LAK run on Sr4CuAu intermetallic in P4/mmm, #123 finished: theoretical electronic band gap = 0.0 eV
HSE06 run on Bi2InTeSe3Cl in Cm finished: theoretical electronic band gap = 1.6 eV